Task: estimate the r2SCAN + Landauer transport result for the CsCl-type IrAl(110) / about 10 Å of melt-quenched TaN / CsCl-type IrAl(110) junction (lowest total energy among 3 small samples, stack order bottom → top, close-packed rows aligned parallel) (remark: this method missed its lab check on sharp joins of pure metals; a learned potential made the glass).
Answer: Sharvin-corrected specific resistance 16.8 fΩ m², average reflection probability R 83.9 % and Landauer G/A 0.04986 ×10¹⁵ S/m²

Q: What does scalar-relativistic MP2 give for an isolated pair of neutral Ca and Re atoms (lowest electronic state found, head-on collision, by centre-of-mass energy) (remark: not checked against measurements; lacks spin-orbit coupling, which matters here)?
A: The distance of closest approach r0 at E = 3 eV is 1.898 angstrom, the distance of closest approach r0 at E = 10 eV is 1.573 angstrom, the distance of closest approach r0 at E = 30 eV is 1.341 angstrom and the distance of closest approach r0 at E = 100 eV is 1.074 angstrom.

Task: estimate the HSE06 band edges on the r2SCAN+rVV10 line-up result for a Pca2_1 Hf0.5Zr0.5O2(111) ferroelectric capacitor with Cu(111) electrodes under short-circuit boundary conditions (6 cation layers thick, ordered alloy, fcc Cu strained to match the film, abrupt interfaces, single domain, polarization relative to cubic fluorite) (remark: this method missed its lab check; the electrode is strained by up to 5.7%).
Answer: electron Schottky barrier height with polarization pointing away from the interface 2.09 eV, EC − EF at the interface that the polarisation points towards 1.97 eV, hole Schottky barrier height with polarization pointing away from the interface 3.67 eV and hole SBH at the interface on the head side of the polarization vector 3.78 eV

Q: What does r2SCAN+rVV10 give for HF adsorbed on α-cristobalite SiO2(101) with 4.9 Si-H per nm² (undissociated, 0.61 molecules/nm²) (remark: not checked against measurements)?
A: The adsorption energy (negative if bound) is -0.34 eV.

Task: estimate the r2SCAN-D4/SMD//B3LYP-D4 with 12 explicit outer waters result for the reaction [VO(O2)(OH)2]⁻(aq) ⇌ [VO2(O2)(OH)]²⁻(aq) + H⁺(aq) (ligand, in any protonation state: peroxide) (remark: the same calculation in ωB97M-V/SMD missed its lab check; the method's mean absolute error on like measurements is 2.6 log units).
Answer: dissociation constant (pKa, 25 °C) 4.7

Task: estimate the PBE0-D3(BJ)//ωB97X-D3(BJ) result for the gas-phase dissociative ionization e⁻ + TeCl3 → TeCl2 + Cl⁺ + 2 e⁻ (remark: not checked against measurements).
Answer: thermochemical onset at 0 K 14.73 eV

Task: estimate the rev-vdW-DF2 result for H2O adsorbed on Ni(111).
Answer: ΔZPE of adsorption 0.07 eV, Bader net charge Q_ads 0.03 e, adsorption-induced work function shift Δφ for a surface area of 0.85 nm² per adsorbate -0.63 eV and ω_max of the adsorbate (harmonic) 3635 cm⁻¹

Q: What does transition-state theory on ωB97M-V//r2SCAN+rVV10 give for the reaction O-H* + SiMe2(C2H4CF3)(NMe2) → O-SiMe2(C2H4CF3)* + HNMe2 (SiMe2(C2H4CF3)(NMe2) = (dimethylamino)dimethyl(3,3,3-trifluoropropyl)silane) on amorphous Al2O3 film surface with an areal OH density of 7.2/nm² (10 Pa gas pressure, 1.11 nm² cell) (remark: r2SCAN+rVV10 missed its lab check on sticking probabilities; a higher saddle may lie on the way; one patch of a glass that a learned potential made; the saddle covers only part of the step; the slab has a lower form)?
A: The log10 of the site-normalized net reaction rate in s⁻¹ at 150 °C, with competing channels neglected is 0.7, the log10 of the site-normalized net reaction rate in s⁻¹ at 250 °C, with competing channels neglected is -0.1, the log10 of the site-normalized net reaction rate in s⁻¹ at 350 °C, with competing channels neglected is -0.9 and the log10 of the site-normalized net reaction rate in s⁻¹ at 450 °C, with competing channels neglected is -1.6.

Task: estimate the HISS result for interstitial H near the interface of SiO2 on Si(001) under 1.5% biaxial tension (8.2 Å into the Si from interface 1, bonded to 2 Si at charge +1, bonded to 1 Si at charge -1) (remark: one site in one model; shallow levels aren't counted).
Answer: ground-state charge state in the p-type limit (EF at the Si VBM) 1 e and thermodynamically stable charge state for EF at the Si CBM -1 e

Task: estimate the LAK on r2SCAN geometries result for a Ga atom (bonded to 4 O at 1.81 to 1.89 Å) in amorphous oxide with a metal composition of In:Ga:Zn = 2:1:1 (sample 4, generated by quenching, no defect introduced) (remark: such values missed their lab check; a learned potential made the glass).
Answer: ⁷¹Ga C_Q 13.5 MHz

Task: estimate the ωB97M-V/C-PCM//B3LYP-D4 result for the cleavage of the Ga–As bond by aqueous OH⁻ in the Ga(OH)2(H2O)-AsH2 cluster model of GaAs (with 6 extra water molecules treated explicitly, 1 mol L⁻¹ etchant, via hydrolysis) (remark: this method missed its lab check; the change with temperature is unreliable; rough, as its top isn't a saddle; the metal has fewer neighbors than in many solids, so may react far more easily than its film; the metal may hold too few waters; ωB97M-V's barriers on metals are below measured ones).
Answer: log10 k (Eyring, per bond, k in s⁻¹, 80 °C, 1 M etchant) 1.4

Task: estimate the HSE06 on r2SCAN+rVV10 geometries result for Y- and Nb-codoped o-ZrO2 (Pca2₁), Y at 6.25% and Nb at 6.25% of the cation sublattice (zero pressure, single Zr28Y2Nb2O64 SQS realization, uniform (no nucleation or domain walls) switching through the tetragonal phase).
Answer: calculated band-gap energy (at the transition state) 4.8 eV